Calculated properties

| compound | symmetry | case | method | remark | result |
|---|---|---|---|---|---|
| NaMg2InSe4 | I-42m | (100) surface, 6.2 Å film | r²SCAN+D3(BJ) | - | specific surface energy 0.7 J/m^2 |
| HfZrTaS6 | Cm | - | TASK | - | N(E) within ~0.2 eV of E_F 0.283 states/eV per atom |
| Yb5Si3 | P63/mcm | (10-11) surface, 9.5 Å film | PBEsol | - | N(E) within ~0.2 eV of E_F 3.894 states/eV per atom |
| Rb2KAs | P63/mmc | neutral V_{As} defect, 32-atom cell, from the pure elements | r²SCAN+SOC | doubtful: it includes the strain energy of another functional's geometry | ΔE_f 3.0 eV |
| VNi2Ga | I4/mmm | Nb substituting for V, 1 in 8 | MS-B86bl | - | N(E) within ~0.4 eV of E_F 0.788 states/eV per atom |
| Zr2TiN2 | C2/m | - | mBEEF | - | N(E) within ~0.2 eV of E_F 0.389 states/eV per atom |
| Ni3Sn2Sb2 | P1 | neutral Sb-on-Sn antisite (6-fold site), 35-atom cell, from the pure elements | MACE-MPA-0 (machine-learned potential) | - | ΔE_f 0.2 eV |
| SnZnSe2 | Pmmn | neutral Zn vacancy, 32-atom cell | HSE06 | - | theoretical largest energy gap near the Fermi level 1.455 eV; theoretical ε(lowest unoccupied) − ε(highest occupied) 0.000 eV |
| Hf2Zr2Ti3N7 | R3m | O_{N} defect (site 2 of 7), 4.76% O | r²SCAN | - | N(E) within ~0.4 eV of E_F 0.368 states/eV per atom |
| Cs2LiIrBr6 | P-3m1 | (11-20) surface, 14.9 Å film | rSCAN | - | theoretical electronic band gap 1.9 eV |
| Pb3SnSSe3 | Cm | (010) surface, 4.2 Å film | HSE06 | - | theoretical lowest direct band-gap energy E_dir 2.152 eV |
| HfPt2O6 | P-31m | (11-20) surface, 10.4 Å film | HSE06 | - | theoretical lowest direct band-gap energy E_dir 1.621 eV |